triclinic SiGe₃O₈ (P1) | DFT-HSE06 | volume 17 Å³ per atom
tetragonal TiRuCoP₂ (I4̄m2), fixed ScRuCoP₂ cell | AM05 | computed band gap 0.0 eV
rhombohedral Zn₅SSe₄ (R3m), biaxially strained by -2.4% in the (112̄0) plane | DFT-PBEsol (remark: doubtful) | mean electronic relative permittivity 7.132 | long-wavelength refractive index (mean over directions) 2.671
orthorhombic In₂Te (Cmcm) | r²SCAN+SOC | density of states within about 0.2 eV of the Fermi level 0.354 states/eV per atom
monoclinic Zn₂Pb₂Bi₃As (C2) | PET-OMAD-S (machine-learned potential) (remark: without LO-TO splitting) | highest zone-center phonon frequency 239 cm⁻¹
LiIr2 (Fd-3m) | MACE-MPA-0 (machine-learned potential) | bulk modulus 127 GPa
tetragonal BiSeO (I4/mmm) | DFT-PBEsol | shear modulus (Hill average) 19.40 GPa | Young's modulus (Hill average) 53.75 GPa | elastic constant C11 132.4 GPa | elastic constant C12 78.79 GPa | elastic constant C13 43.71 GPa
monoclinic W₂ReS₅Te (Cm) | r²SCAN+D3(BJ) | density 7.970 g/cm³ | mean distance to the nearest neighbour 2.422 Å | lattice constant a 15.81 Å | lattice constant b 3.272 Å | lattice constant c 7.473 Å | β of the conventional cell 114.8 °